Formula  Space group  Case  Method  Remark  Result  experimental value
K2TiWN4  I-4  neutral Ti-on-K antisite defect (site 1 of 2), 40-atom simulation cell, with respect to the elemental phases  HSE06  doubtful: it includes the strain energy of another functional's geometry  E_f 3.03 eV  -
tetragonal RhSn2  I4/mcm, #140  substitutional Sc on the Rh site (Sc_Rh), 1/8 substitution  PBEsol  -  length of lattice vector a 6.493 Å; unit-cell edge length c 5.671 Å; avg. dopant–NN distance (10 neighbors) 2.891 Å; ΔV/V (per-atom volumes) 2.909 %  -
monoclinic Fe9Al15O32  C2/m, #12  substitutional N on the O site (N_O) (site 11 of 12), 1/32 substitution  HSE12  not the ground state  cell spin magnetic moment 38 μ_B; highest spin magnetic moment among all atomic sites 4.182 μ_B  -
BaCaZn2Ge2  P-3m1  neutral Ca-on-Ba antisite, 24-atom cell, from the pure elements  PBEsol  -  E_f 0.16 eV  -
tetragonal La2Ir3CoSi4  P-4m2, #115  -  r2SCAN  -  length of lattice vector a 4.086 Å; unit-cell edge length c 10.37 Å  -
monoclinic Zr3Nb2CN4  Cm, #8  substitutional W on the Nb site (W_Nb) (next to 3 C and 3 N), 1/6 substitution  r2SCAN  -  length of lattice vector a 5.545 Å; lattice parameter b 3.200 Å; unit-cell edge length c 13.21 Å; avg. dopant–NN distance (6 neighbors) 2.222 Å; ΔV/V (per-atom volumes) -0.383 %  -
(110)-oriented orthorhombic TiRu3P2 surface  Pmc21, #26  9.8 Å thick film  r2SCAN  -  work function φ 4.13 eV  -
(100)-oriented tetragonal HfPd2Si2 surface  I4/mmm, #139  5.8 Å thick film  r2SCAN  -  mean nearest-neighbour distance 2.460 Å; slab thickness d between the centres of the outermost atoms 4.241 Å; minimum interatomic distance 2.289 Å  -
orthorhombic ordered CdS0.875Se0.125  Pmm2, #25  neutral native Cd interstitial (Cd_i), 32-atom host supercell, chemical potentials taken from the elemental phases  MACE-MPA-0 (machine-learned potential)  -  E_f 1.99 eV  -
Sc2TiRu3Si3  Amm2  (010) surface, 17.4 Å film  HSE06  -  work function φ 3.89 eV  -
(010)-oriented monoclinic Sc3Hf2ZrN6 surface  C2/m, #12  4.8 Å thick film  HSE06  -  theoretical bandgap 0.00 eV  -
KLaTa2O6  Fm-3m  -  MACE-MPA-0 (machine-learned potential)  -  bulk modulus B_0 195 GPa  -
tetragonal TiVO4  I41md, #109  -  rSCAN  -  theoretical bandgap 0.00 eV  -
rhombohedral Ge4Si7C  R3, #146  neutral Si vacancy defect (Vac_Si) (site 2 of 5), 24-atom simulation cell  PBEsol  -  theoretical energy gap between occupied and unoccupied states 0.000 eV  -
trigonal BiGaTeO6  P312, #149  substitutional Zn on the Ga site (Zn_Ga), 1/6 substitution  PBEsol  -  substitutional energy 2.69 eV  -
YbIr  -  (110) film, about 12 Å thick, with Pd for the outermost Ir  r2SCAN  -  density of electronic states g(E) within roughly 0.2 eV on either side of the Fermi level 5.208 states/eV per atom  -
Ag4Al3  R3  neutral Al vacancy, 28-atom cell, Ag-rich  PET-OMat-S (machine-learned potential)  -  E_f 0.32 eV  -
Ti2V4W3  P-3m1  (0001) surface, 8.0 Å film  PBEsol  -  surface energy γ 3.16 J/m2  -
Ru3CuAl6  Amm2  neutral Al vacancy (site 3 of 6), 30-atom cell  r2SCAN  -  density of electronic states g(E) within roughly 0.4 eV on either side of the Fermi level 0.347 states/eV per atom  -
tetragonal Mg2GeSe4  I-42m, #121  -  WC  doubtful: it includes the strain energy of another functional's geometry  formation energy -0.77 eV/atom  -
TiCo2Sn  P4/mmm  (110) surface, 8.7 Å film  r2SCAN  doubtful  work function φ 4.42 eV  -
Mn2Co3Al  Cmmm  (010) surface, 11.9 Å film  MACE-MPA-0 (machine-learned potential)  -  surface energy γ 2.20 J/m2  -
(100)-oriented body-centered tetragonal gallium surface  -  11.2 Å thick film  HSE06  doubtful: it includes the strain energy of another functional's geometry  surface energy γ 0.53 J/m2  Ga (Cmce): mean surface energy = 0.77 J/m² (293 K)
tetragonal RhCu4Zn5  P4/mmm, #123  -  r2SCAN  -  length of lattice vector a 2.972 Å; unit-cell edge length c 14.29 Å; theoretical density 8.998 g/cc; mean nearest-neighbour distance 2.535 Å; minimum interatomic distance 2.523 Å  -